formula; system; method; remark; result
amorphous InZnO_x (In/Zn = 5/1); O atom (bonded to 4 In at 2.10 to 2.42 Å), pristine, quenched model 6; r2SCAN with semicore states; "such values missed their lab check; a learned potential made the glass"; quadrupole coupling C_Q of ¹⁷O 3.63 MHz
amorphous GaZnO_x (Ga/Zn = 1/1); "O atom (bonded to 2 Ga and 1 Zn; 2.37 Å from the defect) at an O vacancy (charge +2; the missing O was bonded to 2 Ga and 1 Zn; nearest metals Ga at 1.8 Å, Zn at 2.5 Å, Ga at 2.6 Å, Ga at 2.7 Å and Ga at 3.4 Å)"; DFT (r2SCAN); "such values missed their lab check; a learned potential made the glass; includes a lasting rearrangement of the glass"; "quadrupole coupling C_Q of ¹⁷O 5.04 MHz; field-gradient asymmetry η 0.80"
amorphous In-Ga oxide (In:Ga = 1:5); "O atom (neighbours Ga at 1.88 Å (which has 4 O), Ga at 1.89 Å (4 O), Ga at 1.98 Å (4 O); 2.21 Å from the defect) at an O vacancy (charge +2; the missing O was bonded to 1 In and 2 Ga; nearest metals Ga at 2.1 Å, Ga at 2.4 Å, In at 2.5 Å, Ga at 3.6 Å and Ga at 3.6 Å)"; HSE06 on r2SCAN geometries; "such values missed their lab check; a learned potential made the glass; includes a lasting rearrangement of the glass"; "quadrupole coupling C_Q of ¹⁷O 7.23 MHz; field-gradient asymmetry η 0.43"
a-InGaZnO4 at a low density of 5.24 g/cm³; "O atom (bonded to 1 In, 1 Ga and 1 Zn; 3.13 Å from the defect) at an O vacancy with one H 2.8 Å away (charge -1; as H on metal; the missing O was bonded to 2 Ga and 2 Zn; the metals nearest to the vacant site are Ga at 1.5 Å, Ga at 1.6 Å, Zn at 2.5 Å, Zn at 2.8 Å and Ga at 3.6 Å)"; LAK on r2SCAN geometries; "such values missed their lab check; a learned potential made the glass; metals trap two of the electrons, and in HSE06 such forms are almost never as stable as charge +1"; quadrupole coupling C_Q of ¹⁷O -5.18 MHz
amorphous GaZnO_x (Ga/Zn = 5/1); O atom (bonded to 1 Ga and 2 Zn at 1.81 to 1.95 Å), pristine, quenched model 4; r2SCAN with semicore states; "such values missed their lab check; a learned potential made the glass"; quadrupole coupling C_Q of ¹⁷O 5.19 MHz
amorphous InGaO_x (In/Ga = 2/1); "O atom (bonded to 1 In and 2 Ga; to 2 In and 2 Ga without the defect; 2.98 Å from the defect) at interstitial H (charge -1; as a hydroxyl; nearest metals In at 2.8 Å, In at 2.9 Å, Ga at 2.9 Å, In at 3.0 Å and In at 3.1 Å)"; DFT (r2SCAN); "such values missed their lab check; a learned potential made the glass; metals trap two of the electrons, and in HSE06 such forms are almost never as stable as charge +1; includes a lasting rearrangement of the glass; the sign means little, as η is near 1"; "quadrupole coupling C_Q of ¹⁷O -4.11 MHz; field-gradient asymmetry η 0.98"
amorphous InZnO_x (In/Zn = 2/1); O atom (bonded to 3 In and 1 Zn at 2.12 to 2.30 Å), pristine, quenched model 6; LAK on r2SCAN geometries; "such values missed their lab check; a learned potential made the glass"; quadrupole coupling C_Q of ¹⁷O 2.06 MHz
amorphous GaZnO_x (Ga/Zn = 1/2); "O atom (bonded to 1 Ga and 3 Zn; 2.95 Å from the defect) at an O vacancy (charge +2; the missing O was bonded to 1 Ga and 2 Zn; nearest metals Zn at 2.4 Å, Ga at 2.4 Å, Zn at 3.0 Å, Zn at 3.2 Å and Zn at 3.5 Å)"; LAK on r2SCAN geometries; "such values missed their lab check; a learned potential made the glass"; quadrupole coupling C_Q of ¹⁷O -2.75 MHz
amorphous In-Ga-Zn oxide (In:Ga:Zn = 1:4:1); "O atom (neighbours Ga at 1.86 Å (which has 5 O), Ga at 1.86 Å (3 O); 3.15 Å from the defect) at an O vacancy (charge 0; the missing O was bonded to 3 Ga; nearest metals Ga at 1.5 Å, Ga at 1.7 Å, Ga at 2.5 Å, Ga at 3.3 Å and Ga at 3.5 Å)"; LAK on r2SCAN geometries; "such values missed their lab check; a learned potential made the glass"; "quadrupole coupling C_Q of ¹⁷O 6.25 MHz; field-gradient asymmetry η 0.41"